First-principles data

Task: estimate the BEEF-vdW result for TiPtNiCd [I-4m2] (on the lattice of TiPtNiZn).
Answer: net moment 0.00 μB/atom

Q: What does EAM (force field) give for CoPt₂Cu₂ intermetallic [P-3m1, #164]?
A: The shear modulus (Hill average) is 49.14 GPa, the Young's modulus (Hill average) is 134.4 GPa, the elastic constant C11 is 255.6 GPa, the elastic constant C12 is 159.9 GPa, the elastic constant C13 is 113.4 GPa and the elastic constant C33 is 247.4 GPa.

Q: What does r²SCAN give for MnP-type WP?
A: The density of states within about 0.2 eV of the Fermi level is 0.363 states/eV per atom, the shear modulus (Hill average) is 130.6 GPa, the Young's modulus (Hill average) is 329.4 GPa, the Poisson's ratio (Hill average) is 0.261, the longitudinal speed of sound in a polycrystal is 5.739 km/s and the transverse speed of sound in a polycrystal is 3.264 km/s.

Q: What does HSE06 give for Fe3SiO [Cmcm]?
A: The energy of formation is -0.46 eV/atom.

Task: estimate the HSE06 result for the magnesium cadmium zinc telluride MgCd₃Zn₂Te₆ [P3m1, #156].
Answer: calculated smallest direct gap 1.745 eV and hole mass (harmonic mean over directions) 0.331 m_e

Task: estimate the rVV10 result for C₁₂H₁₂N₂S₂ [P-1, #2] (external pressure of 3 GPa).
Answer: volume 8.8 Å³/atom

Q: What does GGA-PBEsol give for Al₂Se₃S₂ [Cm, #8] (+1% strain applied along the [010] axis) (remark: doubtful: two programs disagree under PBEsol)?
A: The hole mass (harmonic mean over directions) is 1.565 m_e.

Task: estimate the LDA result for Ni₂AuIn₂ intermetallic [P3m1, #156].
Answer: energy of formation -0.21 eV/atom